Simulation summary

| formula | symmetry | system | functional | calculated band gap E_g [eV] |
|---|---|---|---|---|
| AlBN2 | Cm | (010)-plane biaxial strain: +1% | HSE12 | 3.92 |
| AlZrSc2N | P4/mmm | - | DFT-PBEsol | 0.00 |